Simulation summary

A 2D sheet of epsilon-indium(II) selenide (1L nanosheet) was studied in GLLB-SC, where its effective mass of electrons equals 0.20 m0.
Within optPBE-vdW, LaCrCl6 (space group Fm-3m) (remark: doubtful) is found to have an effective mass of electrons of 0.81 m0.
Within r²SCAN, YAgS2 (space group C2) is found to have an effective mass of electrons of 0.51 m0.
Mg4BiSbP2O12 (space group Amm2) was studied in SOGGA11, where its effective mass of electrons equals 1.10 m0.
Cd2GeSiP4 (space group I-4) was studied in BEEF-vdW, where its effective mass of electrons equals 0.11 m0.
Within r²SCAN, La8Te3S9 (space group C2) is found to have an effective mass of electrons of 0.76 m0.
A 2D sheet of WSTe (space group Imm2) (1L nanosheet) was studied in r²SCAN+D3(BJ), where its effective mass of electrons equals 0.38 m0.
Within r²SCAN+D3(BJ), discandium trisulfide (space group P-3m1) is found to have an effective mass of electrons of 0.66 m0.